trigonal Bi4SnTe7 in P-3m1 by vdW-DF3-opt2 → theoretical energy gap 0.29 eV
orthorhombic chromium(II) orthosilicate in Fddd by HSE06 hybrid DFT → theoretical energy gap 4.11 eV